First-principles data

With DFT (r2SCAN), we obtain for an O atom (bonded to 3 In and 1 Zn; 3.86 Å from the defect) at interstitial H (charge +1; as a hydroxyl; nearest metals Zn at 2.4 Å, Ga at 2.5 Å, Ga at 2.5 Å, In at 2.6 Å and In at 3.0 Å) in amorphous InGaZnO4 of low density (5.53 g/cm³) (remark: such values missed their lab check; a learned potential made the glass) a quadrupole coupling C_Q of ¹⁷O of -2.52 MHz and a field-gradient asymmetry η of 0.83.

With r2SCAN+rVV10, we obtain for a surface Mo atom (bonded to 10 Mo, and to O of the adsorbate; 0.4 Å above the adsorbate-free surface's top heavy atom) beside intact adsorbed MoO2Cl2 on adsorbate-free Mo (110) facet (areal coverage of 0.89 per square nanometer) (remark: partly dissociated, with a bond stretched by over 18%; at best metastable, as a reacted form is lower) a shortest bond length Mo-Mo of 2.72 Å, a longest bond length Mo-Mo of 3.35 Å and a bond length Mo-O (to the adsorbate) of 1.91 Å.

With rev-vdW-DF2, we obtain for adsorbed C2H6 on Ru(0001) a longest C-H bond length within the adsorbate of 1.12 Å and a C-C bond length within the adsorbate of 1.52 Å.

With transition-state theory on r2SCAN+rVV10, we obtain for the reaction SiHCl(g) + H* → SiH2Cl* (insertion in a surface bond) at a surface C atom on H-saturated 4H-SiC(000-1) (slab model with a 0.98 nm² lateral cell) (remark: not checked against measurements) a log10 of the rate of crossing the barrier in s⁻¹ (from the gas at 1 Torr, per free site, 1100 °C) of 0.2, a log10 of the rate of crossing the barrier in s⁻¹ (from the gas at 1 Torr, per free site, 1350 °C) of 0.6, a log10 of the rate of crossing the barrier in s⁻¹ (from the gas at 1 Torr, per free site, 1600 °C) of 0.9 and a log10 of the rate constant of crossing the barrier in s⁻¹ (from the adsorbed state, 1100 °C) of 8.9.

Calculations on the complex formed by a Si-for-Hf substitution and Li at an interstitial site in monoclinic hafnia (P2_1/c, no. 14) (charge -1, C1 symmetry, local vibrational mode: the only one, mainly a stretch of O-Si) with PBEsol at r2SCAN's lattice (remark: its lab check passed, but had no case like this; may lie within the host's longitudinal optical band) yield a harmonic wavenumber of 808 cm-1.

With rev-vdW-DF2 on r2SCAN+rVV10 geometries, we obtain for the reaction Si-O + H2O → Si-OH + H-O of one molecule with one Si-O bond in SiO2 glass (at a typical Si–O–Si linkage of 126°, breaking bond 1.63 Å, target Si bonded to 4 O, leaving O to 2 Si) (remark: not checked against measurements; a learned potential made the glass) an energy of the molecule beside the bond before it reacts (relative to the free gas and the empty glass) of -0.39 eV.

Calculations on gaseous CF3CF=CH2⁻ (doublet, anion of: 2,3,3,3-tetrafluoropropene) with ωB97X-D3(BJ) (remark: the ion is at best metastable) yield a C-H bond length of 1.087 Å, a shortest C-C bond length of 1.411 Å, a longest C-C bond length of 1.465 Å, a shortest C-F bond length of 1.358 Å and a longest C-F bond length of 1.419 Å.

Calculations on an inhibitor layer of methanethiol (bound by MeSH → CH3S* + ½ H2) on bare (111) face of copper (1.48 nm² of surface per supercell) with r2SCAN+rVV10 (remark: this method missed its lab check on layers' densities and losses) yield a reaction energy per added molecule (from 0 to 0.7 per nm²) of -1.26 eV, a reaction energy per added molecule (from 0.7 to 1.3 per nm²) of -1.29 eV, a reaction energy per added molecule (from 1.3 to 2 per nm²) of -1.31 eV, a reaction energy per added molecule (from 2 to 2.7 per nm²) of -1.26 eV, a reaction energy per added molecule (from 2.7 to 3.4 per nm²) of -1.29 eV and a reaction energy per added molecule (from 3.4 to 4 per nm²) of -1.28 eV.

Calculations on an O atom (bonded to 4 Ga; 2.91 Å from the defect) at interstitial H (charge +1; as a hydroxyl; nearest metals Ga at 2.3 Å, Ga at 2.6 Å, Ga at 2.7 Å, Ga at 2.8 Å and Ga at 2.9 Å) in Ga2O3 in the amorphous phase with LAK on r2SCAN geometries (remark: such values missed their lab check; a learned potential made the glass; includes a lasting rearrangement of the glass) yield a quadrupole coupling C_Q of ¹⁷O of 1.90 MHz.

Calculations on the surface reaction CH3CHCH_ads → CH3CCH_ads + H_ads on single-crystal Co(0001) with harmonic transition-state theory on RPBE//rev-vdW-DF2 yield a log10 of the forward rate constant in s⁻¹ (200 °C) of 10.1, a log10 of the forward rate constant in s⁻¹ (300 °C) of 10.5, a log10 of the forward rate constant in s⁻¹ (400 °C) of 10.8 and a log10 of the backward rate constant in s⁻¹ (300 °C, per site at unit coverages) of 4.7.

With r2SCAN+rVV10, we obtain for adsorbed Bi cluster of size n = 6 on Si(111) whose top Si atoms each carry one H (remark: this method missed its lab check; reactions weren't searched for, so a lower one may exist) an energy of a form that breaks surface bonds, relative to the lowest intact form of -0.03 eV.

With transition-state theory on r2SCAN+rVV10, we obtain for the reaction N-H* + Ru(EtCp)2 → N-Ru(EtCp)* + EtCpH (Ru(EtCp)2 = bis(ethylcyclopentadienyl)ruthenium) at a full inhibitor layer of benzoic acid (bound by PhCOOH + NH2* → C7H5O2* + NH3; 4.3 per nm²) on amorphous Si3N4 with 4.3×10¹⁴ cm⁻² NH2 and 4.3×10¹⁴ cm⁻² NH (at a gas pressure of 10 Pa, in a 1.16 nm² simulation cell) (remark: not checked against measurements; from a constrained structure, not a true saddle; its edge-sharing tetrahedra may be unusually reactive; one patch of a glass that a learned potential made; the final products' energy is unknown; the slab has a lower form; with estimated vibrations) a log10 of the net rate per site in s⁻¹, ignoring competing reactions (150 °C) of -110.8, a log10 of the net rate per site in s⁻¹, ignoring competing reactions (250 °C) of -89.9 and a log10 of the net rate per site in s⁻¹, ignoring competing reactions (350 °C) of -75.7.

Calculations on polar orthorhombic (Pca21) HfO2 with Sr on 3.12% of the cation sites and compensating vacancies on 1.56% of the O sites ((001) film at -2% biaxial strain, one quasi-random Hf31SrO63 cell, single domain, axis 1 the long one and 3 along the polarization as counted from fluorite) with DFT (r2SCAN) (remark: not checked against measurements) yield a piezoelectric constant d33,f of a clamped film (along its normal) of -1.67 pm/V.

With rev-vdW-DF2, we obtain for CH3CHCHC(ads) → CH2CHCHC(ads) + H(ads) on CoSi(100) with mixed Co/Si termination (remark: not checked against measurements) a reaction energy (each species adsorbed separately) of 0.33 eV.

Calculations on conversion of surface-bound cyclo[CH(O)CHCH2CHCHCH] to cyclo[CCH(O)CHCHCHCH2] by O adatoms, with OH* as co-product, on Rh(211) with harmonic transition-state theory on r2SCAN+rVV10//rev-vdW-DF2 (remark: the same calculation in rev-vdW-DF2 missed its lab check on barriers; the slab's lower magnetic state isn't used) yield a log10 of the forward rate constant in s⁻¹ (200 °C, per site at unit coverages) of 2.8, a log10 of the forward rate constant in s⁻¹ (300 °C, per site at unit coverages) of 4.6, a log10 of the forward rate constant in s⁻¹ (400 °C, per site at unit coverages) of 5.9 and a log10 of the backward rate constant in s⁻¹ (300 °C, per site at unit coverages) of -1.4.

With r2SCAN on HSE06 geometries, we obtain for C on O's site in α-Al2O3 (R-3c) (charge 0, spin 1, about C2 symmetry, nucleus: O with 4 Al at 1.85 to 1.98 Å, 2.8 Å from the atom with the most spin, mean of 2 alike) a quadrupole coupling eQVzz/h of ¹⁷O of 2.24 MHz and a net spin on the atom (in its Voronoi cell) of 0.035 electrons.